Computed values

Compound	System	Functional	Remark	Energy change on desorption of both gaseous products [eV]
a-SiO₂ with 4.1 OH/nm²	etch step (*O)SiF3 + HF(g) + NH3(g) → *OH + NH3(g) + SiF4(g) (HF breaking the last Si-O back bond, with NH3 as the proton's relay; once the site has reacted with 1 HF), 1.45 nm² cell, Si site starting with 1.56, 1.57 and 1.57 Å bonds to F and one 1.59 Å bond to O	r2SCAN+rVV10	not checked against measurements; a better way to the gas may need less; one patch of a glass that a learned potential made; one site of one small amorphous model; the product is barely a minimum; the surface is metastable, as it has a lower form	1.19